Formula, Space group, Theory, Energy above hull [meV/atom], Cohesive energy [eV/atom], Density [g/cm³]
YBrF2, "R-3m, rhombohedral", r2SCAN+rVV10, 1, 5.64, 4.93
Ba2AlS4, P-1, r2SCAN+rVV10, 0.0, 4.90, 3.78